Compound  System  Theory  Remark  Result
amorphous InGaZnO$_4$ (a-InGaZnO$_4$)  O atom (bonded to 2 In and 1 Ga at 1.85 to 2.19 Å) (the higher in coupling of 2 such), quenched structure 1, no defects  HSE06 on r2SCAN geometries  such values missed their lab check; a learned potential made the glass  ¹⁷O quadrupolar coupling constant C_Q 5.38 MHz
dried a-SiO$_2$ slab with a free OH coverage of 1.4 nm⁻² and strained Si exposed at the surface  reacted WF6 (split into F5W (on O) and F (on Si)), adsorbed at a surface density of 0.69 × 10¹⁴ per cm²  r2SCAN on r2SCAN+rVV10 geometries  one small patch, and a learned potential made the glass; the surface is metastable, as it has a lower form; other products may be lower  E$_{vac}$(with adsorbate) − E$_{vac}$(without adsorbate) 0.38 eV
HCOOH* dissociation to COOH* + H* on O/Ru(0001) with 11.8 O atoms/nm²  surface cell area 1.02 nm²  r2SCAN+rVV10//rev-vdW-DF2  not checked against measurements  reaction energy at infinite separation of the adsorbed species 0.21 eV
polar o-phase (Pca21) HfO$_2$ (110) film with 5 layers of metal ions and vacuum on both sides  bare slab, polar direction along c  r2SCAN+rVV10  not checked against measurements  mean bond length in cation plane 1 from the higher-E$_{vac}$ surface 2.032 Å; mean bond length in cation plane 2 from the higher-E$_{vac}$ surface 2.133 Å; mean bond length in cation plane 3 from the higher-E$_{vac}$ surface 2.126 Å; mean bond length in cation plane 4 from the higher-E$_{vac}$ surface 2.127 Å; mean bond length in cation plane 5 from the higher-E$_{vac}$ surface 2.061 Å